optB88-vdW//rev-vdW-DF2 predicts that the reaction Rh(CH2CHCH2)(CO)2* → Rh(CH2CHCH2)(CO)* + CO* on Si-terminated MnP-type RhSi(011) (axes b < a < c) precovered with 20.2 Rh per nm² (slab cell with a surface area of 1.58 nm²) (remark: the same calculation in rev-vdW-DF2 missed its lab check on clean surfaces' barriers; an adsorbed state may be short-lived; it may split as it lands; the surface itself rearranges) has an activation barrier from the adsorbed reactant of 0.12 eV.

RPBE//r2SCAN+rVV10 predicts that the etch step (*C)2(*CH)CH + Cl2(g) → (*C)2CHCl + *CHCl (Cl2 breaking the C-C dimer bond) on C(100)-(2×1):H diamond, singly H-terminated dimer atoms (1.01 nm² slab cell) (remark: not checked against measurements) has a reaction energy (from the separated reactants to the product) of 2.95 eV and a reaction energy (from the separated reactants to the product, at the best site found) of 2.27 eV.

r2SCAN on HSE06 geometries gives Pd on Hf's site in monoclinic HfO2 (space group P21/c) (charge +2, spin 1, about C1 symmetry, nucleus: O with 3 Hf at 2.06 to 2.12 Å, 4.68 Å from the atom with the most spin) a quadrupole coupling eQVzz/h of ¹⁷O of -1.14 MHz and a net spin on the atom (in its Voronoi cell) of 0.113 electrons.

a mean-field microkinetic model on optB88-vdW//rev-vdW-DF2 (worse than guessing on published processes) gives thermal ALD of Ru on Ru(0001) from Ru(dmpd)2, then HCHO (doses: 10 Pa for 2 s then 100 Pa for 10 s, with 5 s purges, dmpd: 2,4-dimethylpentadienyl) (remark: this model missed its lab check; the model has no sink for the precursor's carbon, so any that stays limits growth; no growth of Ru, with solid C favoured; that may be false, as this functional puts deposition too far uphill) a net Ru growth per cycle (200 °C) of 0.025 atoms/nm².

PBEsol ΔSCF on HSE06 geometries gives an O atom (bonded to 1 Si at 1.64 Å and 2 Zr at 2.13 to 2.23 Å; 4.9 Å from the defect's centre; 0.1 Å into the amorphous ZrO2 from the interface) at an O vacancy (charge +1; spin moment 1 μB; 2.8 Å into the amorphous ZrO2 from the interface) in a stack of amorphous ZrO2 film on amorphous SiO2 (remark: atoms' shifts narrowly missed their lab check; one small model of the interface; includes a wider rearrangement of the stack; atoms move off their sites) an initial-state part of the O 1s shift (relative to the same atom without the defect) of 1.00 eV and a final-state (screening) part of the O 1s shift (relative to the same atom without the defect) of -0.16 eV.

PBEsol on HSE06 geometries predicts that the complex formed by calcium on the aluminum site and hafnium on the aluminum site in corundum (Al2O3) (charge -1, spin 1/2, about C3 symmetry, nucleus: Al with 6 O at 1.85 to 1.98 Å, 5.12 Å from the atom with the most spin, mean of 3 alike) (remark: the isotropic part lacks core polarization) has an isotropic ²⁷Al hyperfine coupling a of 7.30 MHz and an axial ²⁷Al hyperfine coupling b (A∥ = a + 2b) of 0.21 MHz.

r2SCAN with HSE06 band edges gives zirconium on the indium site in InAl3As4 (space group P-43m, cubic) (ordered phase of the alloy, optimal growth conditions for incorporation, chemical potentials of -1.89 eV (Zr) and 0 eV (In) relative to their elemental references) (remark: not checked against measurements) a formation energy with Fermi level at valence band top (charge +1) of 1.06 eV, a formation energy with Fermi level at valence band top (charge -1) of 4.68 eV, a formation energy with Fermi level at valence band top (charge -2) of 7.32 eV and a formation energy with Fermi level in mid gap of 2.13 eV.

rev-vdW-DF2 predicts that atomic Si adsorbed on Ni/Si-terminated NiSi(111) precovered with 2.6 Si per nm² (slab cell with a surface area of 1.16 nm²) has a net Bader charge on the adsorbate of 0.13 e, a work function change on adsorption of 0.03 eV and a highest harmonic wavenumber of the adsorbate of 232 cm-1.

r²SCAN predicts that the 12 non-hydroxyl O atoms (those within 4 Å of the defect) at interstitial H (charge +1; as a hydroxyl; nearest metals In at 2.6 Å, Zn at 2.7 Å, In at 2.8 Å, Zn at 2.9 Å and In at 3.0 Å) in amorphous In-Ga-Zn oxide (In:Ga:Zn = 1:2:1) (remark: not checked against measurements; a learned potential made the glass; without the cell's charged background, about 0.2 eV higher per unit of positive charge) has a mean initial-state O 1s binding-energy shift (relative to the same atoms without the defect) of 0.09 eV.

RPBE//rev-vdW-DF2 predicts that the reaction Al(C2H5)3F* → Al(C2H5)3* + F* on Al-terminated D023-ZrAl3(110) (remark: this method puts whole depositions too far uphill) has a reaction energy (each species adsorbed separately) of 0.33 eV.

ωB97M-V//ωB97X-D3(BJ) gives the gas-phase reaction W(OH)2F4 + H2O → W(OH)3F3 + HF a Eckart tunneling factor at the highest transition state (100 °C) of 1.1, a Eckart tunneling factor at the highest transition state (200 °C) of 1.1, a Eckart tunneling factor at the highest transition state (300 °C) of 1.1 and a Eckart tunneling factor at the highest transition state (400 °C) of 1.

HISS predicts that a Ge DB backed by three Ge atoms near the Ge(001)/HfO2 interface (0.7 Å into the Ge from interface 2, the lower (001) face of Ge against HfO2, total charge 0, reaction: Ge-H → bare Ge + H in a nearby bond) (remark: one path at one site in one model; not checked against measurements) has a forward barrier of 2.12 eV, a reverse barrier of 0.60 eV and a reaction energy (final less initial state) of 1.52 eV.

r2SCAN ΔSCF on r2SCAN+rVV10 geometries predicts that a Sb atom (in H2Sb; bonded to 2 H, and to 3 Cu of the surface) of reacted SbH3 (split into H2Sb (on Cu) and H (on Cu)) on bare Cu(111) slab (adsorbate coverage of 1.14 per nm²) (remark: its lab check passed, but had no case like this; its calibration, in a metal, may not carry over; other products may be lower) has a core-level Sb 3d5/2 binding energy (from the Fermi level, calibrated to one measured line) of 528.10 eV.

HSE06 on r2SCAN+rVV10 geometries predicts that wurtzite ZnO with Y on 8.33% of the cation sites and compensating vacancies on 4.17% of the cation sites (stress-free, one quasi-random Zn42Y4O48 cell, lowest unconstrained path found for polarization reversal in 48 formula units) has a theoretical band gap (at the transition state) of 2.67 eV.

HSE06 on r2SCAN geometries gives an O atom (bonded to 3 Ga; 2.74 Å from the defect) at an O vacancy with two H 2.7 and 4.2 Å away (charge +2; as one H on metal and a hydroxyl; the missing O was bonded to 3 Ga; the metals nearest to the vacant site are Ga at 2.0 Å, Ga at 2.1 Å, Ga at 2.4 Å, Ga at 2.8 Å and Ga at 3.4 Å) in amorphous gallium-zinc oxide (5:1 Ga:Zn) (remark: such values missed their lab check; a learned potential made the glass) a quadrupole coupling C_Q of ¹⁷O of 5.68 MHz.

HSE06 on r2SCAN geometries predicts that tetragonal SnO2 (P42/mnm) with 3.12% of the O atoms replaced by I (1.7×10²¹ cm⁻³) (periodic array of neutral dopants, undoped r2SCAN lattice, site symmetry m, no SOC) (remark: not checked against measurements) has a theoretical band gap of the undoped host of 2.827 eV.

HSE06-D3(BJ)//r2SCAN+rVV10 predicts that the reaction O-H* + SiH3(NiPr2) → O-SiH3* + HNiPr2 (first ligand exchange) on hydroxylated wurtzite ZnO(0001) with 5.6 bridging OH/nm² (in-plane supercell area 1.08 nm²) (remark: r2SCAN+rVV10 missed its lab check on barriers; a barrierless path may exist; a higher saddle may lie on the way; other bonds change too; the path ends above the lowest product, and the step's own rise may be far lower; the polar slab has an unscreened field) has an overall barrier (largest rise from any state to a later one, desorption included) of 1.44 eV.

G0W0@ωB97X-D3(BJ)//ωB97X-D3(BJ) gives gaseous HfCl3(NMe2) (name: trichloro(dimethylamido)hafnium) (remark: not checked against measurements) a binding energy of occupied level 7 (counted from the highest, with levels of like energy grouped) of 12.6 eV, a binding energy of occupied level 8 (counted from the highest, with levels of like energy grouped) of 12.9 eV, a binding energy of occupied level 9 (counted from the highest, with levels of like energy grouped) of 13.6 eV, a binding energy of occupied level 10 (counted from the highest, with levels of like energy grouped) of 14.0 eV, a binding energy of occupied level 11 (counted from the highest, with levels of like energy grouped) of 14.6 eV and a binding energy of occupied level 12 (counted from the highest, with levels of like energy grouped) of 15.9 eV.

LAK on r2SCAN geometries predicts that an O atom (bonded to 2 Ga and 1 Zn; 2.81 Å from the defect) at an O vacancy with one H 4.2 Å away (charge -1; as H on metal; the missing O was bonded to 2 In and 1 Zn; the metals nearest to the vacant site are In at 1.6 Å, In at 1.8 Å, Zn at 2.2 Å, Zn at 2.6 Å and In at 3.4 Å) in amorphous InGaZnO4 of low density (5.24 g/cm³) (remark: such values missed their lab check; a learned potential made the glass; metals trap two of the electrons, and in HSE06 such forms are almost never as stable as charge +1; the sign means little, as η is near 1) has a quadrupole coupling C_Q of ¹⁷O of 4.09 MHz.

LAK on r2SCAN geometries predicts that an O atom (bonded to 1 In and 3 Zn at 1.95 to 2.12 Å) in amorphous indium-zinc oxide (1:2 In:Zn) (undefected host, quenched structure no. 3) (remark: such values missed their lab check; a learned potential made the glass) has a quadrupole coupling C_Q of ¹⁷O of -2.09 MHz.

PBE0-D3(BJ)/SMD//B3LYP-D4 with no outer waters gives the aqueous equilibrium [TiO(H2O)5]²⁺ + C6H6O3 ⇌ [Ti(C6H5O3)(OH)(H2O)3]²⁺ + 2 H2O (ligand, in any protonation state: maltolate) (remark: not checked against measurements, and ωB97M-V/SMD's mean absolute error on binding constants is 9.3 log units) a log10 of the equilibrium constant at 25 °C of 5.0.

ωB97M-V//ωB97X-D3(BJ) predicts that electron-impact ion-pair formation from gas-phase Cr(CO)4(OH2) producing Cr(CO)4⁻ and H2O⁺ (remark: not checked against measurements) has a thermochemical threshold energy at 0 K of 11.94 eV.

PBEsol (partly with r2SCAN force constants) + T-matrix and Boltzmann transport gives Ti on C's site in 4H-SiC (space group P63mc) (4H polytype, hexagonal (h) C site, charge +1, 1 unpaired electron, Ti relaxed off the site, like an interstitial beside a vacancy, no free-carrier scattering, 1e20 defects/cm³) (remark: the same calculation in r2SCAN missed its lab check on dopants that give free carriers; the defect's scattering is probably a little low; leaves out scattering by the defect's spin or reorientation; from a small supercell, whose images affect the defect strongly) a mean phonon-defect scattering rate from the force-constant change alone (2 THz) of 0.57 ns⁻¹, a mean phonon-defect scattering rate from the force-constant change alone (3 THz) of 3.6 ns⁻¹, a mean phonon-defect scattering rate from the force-constant change alone (4 THz) of 17 ns⁻¹, a mean phonon-defect scattering rate from the force-constant change alone (6 THz) of 150 ns⁻¹, a mean phonon-defect scattering rate from the force-constant change alone (8 THz) of 190 ns⁻¹ and a mean phonon-defect scattering rate from the force-constant change alone (12 THz) of 180 ns⁻¹.

LAK on r2SCAN geometries gives an O atom (bonded to 1 In and 4 Zn at 1.96 to 2.52 Å) in amorphous indium-zinc oxide (1:3 In:Zn) (undefected host, quenched structure no. 5) (remark: such values missed their lab check; a learned potential made the glass) a quadrupole coupling C_Q of ¹⁷O of -0.89 MHz.